{"compound": "O2 adsorbed on Ru(0001) precovered with 1.9 chd per nm²", "system": "1.59 nm² cell, chd: 1,3-cyclohexadiene", "method": "rev-vdW-DF2", "remark": "this method missed its lab check on clean surfaces; an adsorbed state may be short-lived; only a state on top of the layer, and a chemisorbed one may have been missed", "adsorbate binding energy (negative = attractive) [eV]": -0.32}
{"compound": "Ru(EtCp)2 adsorbed on Ir(111), with a quarter layer of O in fcc hollows (2×2)", "system": "coverage 0.98 per nm², intact", "method": "rev-vdW-DF2", "remark": "not checked against measurements; partly dissociated, with a bond stretched by over 18%", "electronic adsorption energy ΔE_ads, exothermic negative [eV]": -1.37}
{"compound": "AlBr2I adsorbed on Al-terminated Al3Ti(110)", "method": "r2SCAN+rVV10//rev-vdW-DF2", "remark": "the same calculation in rev-vdW-DF2 missed its lab check", "adsorbate binding energy (negative = attractive) [eV]": -2.34, "E_f (vs. Al(s), HBr(g), HI(g), H₂(g)) [eV]": -5.37}
{"compound": "W(NtBu)2(NMe2)2 adsorbed on Mo(110), with half a layer of O in threefold hollows (2×1)", "system": "coverage 0.55 per nm², intact", "method": "vdW-DF2", "remark": "not checked against measurements", "electronic adsorption energy ΔE_ads, exothermic negative [eV]": -1.31}
{"compound": "CH2F2 adsorbed on α-cristobalite SiO2(101) with 4.9 single silanols per nm²", "system": "coverage 0.61 per nm², intact", "method": "HSE06-D3//r2SCAN+rVV10", "remark": "the same calculation in r2SCAN+rVV10 missed its lab check", "electronic adsorption energy ΔE_ads, exothermic negative [eV]": -0.32}
{"compound": "SiH4 adsorbed on Si-terminated tetragonal MoSi2(112)", "method": "r2SCAN+rVV10//rev-vdW-DF2", "remark": "the same calculation in rev-vdW-DF2 missed its lab check", "adsorbate binding energy (negative = attractive) [eV]": -0.22}
{"compound": "CH₂NH* on Al/Rh-terminated RhAl(110)", "method": "RPBE//rev-vdW-DF2", "remark": "the same calculation in rev-vdW-DF2 missed its lab check", "adsorbate binding energy (negative = attractive) [eV]": -0.54, "ΔEf (vs. CH₄(g), NH₃(g), H₂(g)) [eV]": 1.92}
{"compound": "SiClI3 adsorbed on Ni-terminated δ-Ni2Si(100) (axes b < a < c)", "method": "r2SCAN+rVV10//rev-vdW-DF2", "remark": "the same calculation in rev-vdW-DF2 missed its lab check; some starts fell apart, so it may be short-lived", "adsorbate binding energy (negative = attractive) [eV]": -2.07, "formation energy relative to HCl(g), SiH₄(g), HI(g) and H₂(g) [eV]": -4.92}
{"compound": "SiH₃Cl adsorbed on the Cu (111) facet", "method": "optB88-vdW//rev-vdW-DF2", "remark": "the same calculation in rev-vdW-DF2 missed its lab check", "adsorbate binding energy (negative = attractive) [eV]": -0.27, "ΔEf (vs. SiH₄(g), HCl(g), H₂(g)) [eV]": -1.06}
{"compound": "Pt(MeCp)Me3 adsorbed on Si(100)-(2×1), with one F on each dimer atom", "system": "coverage 0.85 per nm², intact", "method": "HSE06-D3//r2SCAN+rVV10", "remark": "not checked against measurements", "electronic adsorption energy ΔE_ads, exothermic negative [eV]": -0.53}
{"compound": "octafluorocyclobutane adsorbed on amorphous Si3N4 with 4.3 NH2 and 4.3 NH per nm²", "system": "coverage 0.86 per nm², intact", "method": "ωB97M-V//r2SCAN+rVV10", "remark": "not checked against measurements; one small patch, and a learned potential made the glass; the surface is metastable, as it has a lower form", "electronic adsorption energy ΔE_ads, exothermic negative [eV]": -0.57}
{"compound": "Ga(NMe2)3 adsorbed on hydroxylated bixbyite In2O3(111), with 3.4 bridging OH per nm²", "system": "coverage 0.56 per nm², intact", "method": "ωB97M-V//r2SCAN+rVV10", "remark": "not checked against measurements; counts from the monomer, though the vapour can be largely dimers; a bond of the surface opens", "electronic adsorption energy ΔE_ads, exothermic negative [eV]": -3.06}
{"compound": "NF₃ adsorbed on the bare a-InGaZnO₄ surface (a = amorphous)", "system": "coverage 0.86 per nm², intact", "method": "r2SCAN+rVV10", "remark": "not checked against measurements; one small patch, and a learned potential made the glass; at best metastable, as a reacted form is lower in r2SCAN+rVV10", "electronic adsorption energy ΔE_ads, exothermic negative [eV]": -0.50}
{"compound": "CH₂CHCHCH₂ adsorbed on the Rh (111) facet", "method": "optB88-vdW//rev-vdW-DF2", "remark": "the same calculation in rev-vdW-DF2 missed its lab check", "adsorbate binding energy (negative = attractive) [eV]": -2.23, "E_f (vs. CH₄(g), H₂(g)) [eV]": 2.47}
{"compound": "ZnEt2 adsorbed on GaN(0001), with NH2 on three in four of the top Ga atoms and NH3 on the rest", "system": "coverage 0.95 per nm², intact", "method": "RPBE-D3//r2SCAN+rVV10", "remark": "not checked against measurements; the slab has an unscreened polarization field", "electronic adsorption energy ΔE_ads, exothermic negative [eV]": -0.59}
{"compound": "SiCl₂I₂ adsorbed on the TiSi₂ (131) facet terminated by silicon and titanium (C54 structure, a axis shortest, c axis longest)", "method": "rev-vdW-DF2", "remark": "this method missed its lab check; an adsorbate has partly split; some starts fell apart, so it may be short-lived", "adsorbate binding energy (negative = attractive) [eV]": -2.67, "formation energy relative to HCl(g), SiH₄(g), HI(g) and H₂(g) [eV]": -5.54}
{"compound": "adsorbed SiH₃N(CH₃)₂ on the silicon-terminated (210) surface of HfSi (indexed with b < c < a)", "method": "optB88-vdW//rev-vdW-DF2", "remark": "the same calculation in rev-vdW-DF2 missed its lab check", "adsorbate binding energy (negative = attractive) [eV]": -1.76, "formation energy relative to CH₄(g), NH₃(g), SiH₄(g) and H₂(g) [eV]": -0.19}
{"compound": "acetylacetone (enol) adsorbed on hydroxylated anatase TiO2(001), with 4.7 terminal OH per nm²", "system": "coverage 0.78 per nm², intact", "method": "rev-vdW-DF2//r2SCAN+rVV10", "remark": "not checked against measurements; the real surface's reconstruction is left out", "electronic adsorption energy ΔE_ads, exothermic negative [eV]": -0.80}
{"compound": "CH3 adsorbed on Si-terminated ZrSi2(021) (axes c < a < b)", "method": "optB88-vdW//rev-vdW-DF2", "remark": "the same calculation in rev-vdW-DF2 missed its lab check", "adsorbate binding energy (negative = attractive) [eV]": -2.76, "E_f (vs. CH₄(g), H₂(g)) [eV]": -0.35}
{"compound": "N2 adsorbed on fluorinated monoclinic HfO2(001), with 7.6 bridging F per nm²", "system": "coverage 0.95 per nm², intact", "method": "ωB97M-V//r2SCAN+rVV10", "remark": "not checked against measurements; one of several forms of this termination; the surface is metastable, as it has a lower form", "electronic adsorption energy ΔE_ads, exothermic negative [eV]": -0.39}
{"compound": "CO on 4H-polytype SiC(0001) whose top Si atoms each carry one OH", "system": "coverage 1.02 per nm², intact", "method": "RPBE-D3//r2SCAN+rVV10", "remark": "not checked against measurements; an idealized termination", "electronic adsorption energy ΔE_ads, exothermic negative [eV]": -0.13}
{"compound": "SiH3(NMe2) adsorbed on hydroxylated monoclinic ZrO2(-111), with 4.5 bridging OH per nm²", "system": "coverage 0.75 per nm², intact", "method": "rev-vdW-DF2//r2SCAN+rVV10", "remark": "not checked against measurements; a bond of the surface opens", "electronic adsorption energy ΔE_ads, exothermic negative [eV]": -1.48}
{"compound": "CHF3 adsorbed on bare α-Al2O3(0001)", "system": "coverage 0.73 per nm², intact", "method": "RPBE-D3//r2SCAN+rVV10", "remark": "not checked against measurements", "electronic adsorption energy ΔE_ads, exothermic negative [eV]": -0.61}
{"compound": "ZrCp(NMe2)3 adsorbed on hydroxylated bixbyite Y2O3(111), with 3.1 bridging OH per nm²", "system": "coverage 0.52 per nm², intact", "method": "RPBE-D3//r2SCAN+rVV10", "remark": "not checked against measurements", "electronic adsorption energy ΔE_ads, exothermic negative [eV]": -1.38}
{"compound": "SiH4 adsorbed on a free monolayer of WS2", "system": "coverage 0.72 per nm², intact", "method": "HSE06-D3//r2SCAN+rVV10", "remark": "not checked against measurements", "electronic adsorption energy ΔE_ads, exothermic negative [eV]": -0.32}
{"compound": "Hacac adsorbed on Si-terminated IrSi(011) (axes b < a < c)", "system": "Hacac: acetylacetone (enol)", "method": "rev-vdW-DF2", "remark": "this method missed its lab check", "adsorbate binding energy (negative = attractive) [eV]": -1.73, "ΔEf (vs. CH₄(g), H₂O(g), H₂(g)) [eV]": 3.57}
{"compound": "iPrOH adsorbed on bare θ-TaN(0001), ending in Ta", "system": "coverage 1.12 per nm², intact", "method": "rev-vdW-DF2", "remark": "the same calculation in r2SCAN+rVV10 missed its lab check; the surface is metastable, as it has a lower form; at best metastable, as a reacted form is lower in r2SCAN+rVV10", "electronic adsorption energy ΔE_ads, exothermic negative [eV]": -1.13}
{"compound": "2,2,6,6-tetramethyl-3,5-heptanedione (enol) adsorbed on TiN(111), with a full layer of NH in the places of the next N", "system": "coverage 0.68 per nm², intact", "method": "rev-vdW-DF2", "remark": "not checked against measurements; an idealized termination", "electronic adsorption energy ΔE_ads, exothermic negative [eV]": -0.71}
{"compound": "imidazole adsorbed on W(110), with half a layer of O in threefold hollows (2×1)", "system": "coverage 0.88 per nm², intact", "method": "rev-vdW-DF2", "remark": "not checked against measurements; at best metastable, as a reacted form is lower in r2SCAN+rVV10", "electronic adsorption energy ΔE_ads, exothermic negative [eV]": -1.30}
{"compound": "Ge(100)-(2×1) with one Cl on each dimer atom and adsorbed W(CO)₆", "system": "coverage 0.78 per nm², intact", "method": "rev-vdW-DF2//r2SCAN+rVV10", "remark": "not checked against measurements", "electronic adsorption energy ΔE_ads, exothermic negative [eV]": -0.32}
{"compound": "GaMe3 adsorbed on fluorinated wurtzite ZnO(10-10), with 11.9 F per nm²", "system": "coverage 0.75 per nm², intact", "method": "ωB97M-V//r2SCAN+rVV10", "remark": "not checked against measurements; partly dissociated, with a bond stretched by over 18%; the surface is metastable, as it has a lower form; at best metastable, as a reacted form is lower in r2SCAN+rVV10; a bond of the surface opens", "electronic adsorption energy ΔE_ads, exothermic negative [eV]": -0.96}
{"compound": "pyridine adsorbed on fluorinated rutile SnO2(110), with 4.7 terminal F and 4.7 bridging F per nm²", "system": "coverage 0.78 per nm², intact", "method": "rev-vdW-DF2//r2SCAN+rVV10", "remark": "not checked against measurements; depends on the slab's thickness", "electronic adsorption energy ΔE_ads, exothermic negative [eV]": -1.08}